First-principles data

Crystal  Symmetry  Method  Remark  Result
LaTiGe  I4/mmm  DFT (r2SCAN)  -  σ$_{abs}$/V for a small spherical nanoparticle in water at λ = 400–700 nm 14 μm²/μm³; σ$_{abs}$/V for a small spherical nanoparticle in water at λ = 700–1350 nm 5.1 μm²/μm³
Pd$_{3}$Ca$_{2}$Ge  R$\bar{3}$m  DFT (r2SCAN)  -  CIELAB lightness L* 83; a* coordinate in CIELAB color space -2; CIE 1976 b* coordinate 10; C* value in CIELAB color space 10
Cu$_{6}$NaSe$_{4}$  R$\bar{3}$m  DFT (r2SCAN)  -  unscreened Drude plasma energy 2.05 eV; lowest bare plasma energy over all polarisations 0.61 eV; solar absorptance of an opaque sample 70 %; visible light transmittance of a 10 nm film 50 %; average interband ε₂ between 800 and 2500 nm 5.4
Y2ScSb2  P4/mbm  r2SCAN+rVV10  -  mean Y Bader volume 17.9 Å^3; mean Sc Bader volume 20.3 Å^3; mean Sb Bader volume 38.1 Å^3
PuSbCl$_{6}$  R$\bar{3}$  hybrid DFT (HSE06)  -  computed E$_{g}$^dir 3.22 eV
TiCuAl  Cmcm  DFT (r2SCAN)  -  imaginary part of the dielectric constant due to interband transitions at 3 eV 14; imaginary part of the dielectric constant due to interband transitions at 5 eV 12
OsPS  P21/c  DFT (r2SCAN)  -  mean Os Bader volume 15.2 Å^3; mean P Bader volume 14.7 Å^3; mean S Bader volume 15.7 Å^3
Mn$_{2}$MoTi$_{3}$  P4/mmm  DFT (r2SCAN)  metallic, and in good metals electrons carry most of the heat  Pugh's ratio B/G 2.78; compressional wave velocity 4.89 km/s; shear-wave speed c$_{s}$ 2.41 km/s; Debye-averaged speed of sound 2.71 km/s; Debye temperature 324 K; glass limit of κ$_{lat}$ 0.87 W m-1 K-1
SiAsPo3  R-3  r2SCAN+rVV10  -  solar absorptance of an opaque sample 41 %; visible light transmittance of a 10 nm film 14 %; hyperbolic spectral bandwidth Δ(ħω) 0.00 eV; average interband ε₂ between 800 and 2500 nm 24
Cr$_{2}$AlTl$_{2}$S$_{6}$  C2/m  DFT (r2SCAN)  -  Al magnetic moment 0.03 μ_B; Cr magnetic moment 2.69 μ_B
RhPd2Pt6  C2/m  DFT (r2SCAN)  -  E$_{f}$ 0.02 eV per atom
PtIrRhTa  Pmmm  DFT (r2SCAN)  -  occupation n_5d per Pt atom 8.8; occupied Pt 5d band centre relative to E$_{F}$ -4.52 eV
Al$_{5}$CuRh$_{6}$  Cmmm  DFT (r2SCAN)  -  real part of the dielectric function at 633 nm 0.85; imaginary dielectric function ε$_{2}$(633 nm) 19
Ti$_{4}$CoS$_{8}$  C2/m  DFT (r2SCAN)  -  shear elastic modulus 47.9 GPa; Young's modulus 115 GPa; Poisson's ratio 0.20; ρ$_{calc}$ 3.67 g/cm³; bulk modulus −V(∂P/∂V) 61.8 GPa; elastic anisotropy index Aᵁ 0.54
AlZnPtNi  P4mm  DFT (r2SCAN)  -  imaginary part of the dielectric constant due to interband transitions at 3 eV 11; imaginary part of the dielectric constant due to interband transitions at 5 eV 7.6
Tl$_{2}$I$_{3}$O$_{9}$  P$\bar{1}$  DFT (r2SCAN)  -  electron effective mass at 12° from the c axis 1.1 m0; electron effective mass at 21° from [110] 1.7 m0; electron effective mass at 9° from [1$\bar{1}$0] 2.5 m0
LaPdAuSn2  I-4m2  DFT (r2SCAN)  -  imaginary part of the dielectric constant due to interband transitions at 3 eV 11; imaginary part of the dielectric constant due to interband transitions at 5 eV 9.0
SnTiSe$_{2}$  R$\bar{3}$m  DFT (r2SCAN)  -  mean Ti Bader volume 9.7 Å^3; mean Sn Bader volume 31.6 Å^3; mean Se Bader volume 27.7 Å^3
RhNaSe$_{2}$  P$\bar{3}$m1  DFT (r2SCAN)  -  m* of holes parallel to the (001) plane 1.2 m0; m$_{h}$* (∥ c) 2.8 m0
RhFeF$_{6}$  P$\bar{3}$1c  r2SCAN+U shifted to the HSE06 gap  -  zero-frequency electronic refractive index 1.79; high-frequency relative permittivity 3.19; refractive index n (λ = 589 nm) 1.85; long-wavelength refractive-index anisotropy 0.044; Δn(589 nm) 0.059; Abbe value 14
LaY5In3  P63/mcm  DFT (r2SCAN)  -  K$_{0}$ 53 GPa
WVCu$_{6}$Se$_{8}$  F$\bar{4}$3m  DFT (r2SCAN)  -  average Cu Bader charge 0.39 e; average V Bader charge 1.33 e; average W Bader charge 1.26 e; average Se Bader charge -0.62 e
GaZnRh  Pmmm  DFT (r2SCAN)  -  11 component of the elastic stiffness tensor in Voigt notation 295 GPa; 12 component of the elastic stiffness tensor in Voigt notation 105 GPa; 13 component of the elastic stiffness tensor in Voigt notation 77.4 GPa; 22 component of the elastic stiffness tensor in Voigt notation 267 GPa; 23 component of the elastic stiffness tensor in Voigt notation 40.0 GPa; 33 component of the elastic stiffness tensor in Voigt notation 213 GPa
NaCsSe  P4/nmm  hybrid DFT (HSE06)  -  computed E$_{g}$^dir 3.22 eV; computed band gap in the presence of spin-orbit coupling 2.96 eV; computed spin-orbit-corrected direct band-gap energy 3.09 eV
KIn2WF8  C2/m  r2SCAN+U  -  electron effective mass at 6° from the c axis 0.35 m0; m$_{e}$* (6° from a*) 6.9 m0; b-axis electron effective mass 17 m0
RuLaP  P2$_{1}$3  DFT (r2SCAN)  -  CIELAB lightness L* 79; a* coordinate in CIELAB color space 2; CIE 1976 b* coordinate 4; C* value in CIELAB color space 5
Al(SH)S  Cmc21  r2SCAN+rVV10  -  EFG V$_{zz}$ (Al) 1.55 ×10²¹ V/m²; EFG asymmetry parameter η at the Al site 0.06; Al quadrupolar coupling constant C$_{Q}$ (absolute value) 5.49 MHz; highest Al NQR frequency 1.64 MHz; EFG V$_{zz}$ (H) 2.12 ×10²¹ V/m²; EFG asymmetry parameter η at the H site 0.03
Bi$_{3}$ScSr$_{3}$  C2/m  r2SCAN+rVV10  -  b-axis hole effective mass 0.37 m0; effective hole mass along a direction 12° from the a axis 0.69 m0; hole effective mass at 12 degrees from the direction perpendicular to the ab plane 1.3 m0
IrLaBa  P$\bar{3}$m1  r2SCAN+rVV10  -  partial DOS of Ba 5d states at E$_{F}$ per eV and Ba atom 0.69; partial DOS of La 5d states at E$_{F}$ per eV and La atom 0.51; partial DOS of La 4f states at E$_{F}$ per eV and La atom 0.040; partial DOS of Ir 5d states at E$_{F}$ per eV and Ir atom 0.14
C$_{10}$H$_{20}$Cl$_{2}$N$_{2}$O$_{2}$Si$_{2}$  P2$_{1}$/c  r2SCAN+SOC  -  SOC-induced valence-band spin splitting 0.00 meV; valence-band spin-splitting constant 0.00 eV Å; energy separation of the spin-split conduction bands 0.00 meV; conduction-band spin-splitting constant α 0.00 eV Å
CuPd$_{6}$Mn  P4/mmm  DFT (r2SCAN)  -  occupation n_3d per Mn atom 5.4; occupied Mn 3d band centre relative to E$_{F}$ -2.94 eV; occupation n_4d per Pd atom 9.3; occupied Pd 4d band centre relative to E$_{F}$ -2.68 eV; occupation n_3d per Cu atom 9.8; occupied Cu 3d band centre relative to E$_{F}$ -2.07 eV
InVRh$_{2}$  P4/mmm  DFT (r2SCAN)  -  net magnetic moment μ 0.00 μB/atom